Q: What does PBE+D3 give for the (11-20) surface plane of BeSiP2 (space group R3m, no. 160) (9.0 Å thin film) (remark: doubtful: the gap is so narrow that the bands may be crossed or inverted)?
A: The calculated band gap is 0.08 eV.

Q: What does DFT-PBEsol give for a sheet of ReSSe (space group P-3m1) (4 layers)?
A: The work function is 4.15 eV.

Task: estimate the LAK result for the (0 1 0) surface plane of TaNbAs2 (space group Imm2, no. 44) (3.4 Å thin film) (remark: doubtful: the gap is so narrow that the bands may be crossed or inverted).
Answer: calculated smallest direct gap 0.110 eV

Q: What does DFT-PBEsol give for In2PSb (space group P3m1, no. 156)?
A: The volume is 29.8 Å³ per atom.

Task: estimate the DFT (LDA) result for Cr2MoSi (space group Ama2, no. 40) (remark: doubtful: it includes the strain energy of another functional's geometry).
Answer: formation energy -0.28 eV per atom

Q: What does WC give for the (0 0 1) surface plane of NiS2 (space group Pnma, no. 62) (5.5 Å thin film)?
A: The work function is 5.06 eV.

Task: estimate the PET-OMAD-S (machine-learned potential) result for a neutral vacant selenium site (Va(Se)) (site 4 of 4) in Cd7HgSe6Te2 (space group Amm2, no. 38) (pure-element reservoirs, 32-atom supercell).
Answer: formation energy 2.60 eV

Task: estimate the DFT-PBE result for the (1 1 0) surface plane of RuNiGe2 (space group P4/mmm, no. 123) (4.3 Å thin film).
Answer: density of states within about 0.2 eV of the Fermi level 0.760 states/eV per atom